hexagonal La2O3 (P-3m1), Al on La's site next to interstitial O, charge +1, spin 1/2, about C1 symmetry, nucleus: La with 7 O at 2.34 to 2.72 Å, 4.79 Å from the atom with the most spin by PBEsol on HSE06 geometries (remark: the isotropic part lacks core polarization) -> ¹³⁹La isotropic hyperfine coupling constant 19.1 MHz, anisotropic HF constant b of ¹³⁹La (defined by A∥ = a + 2b) 6.00 MHz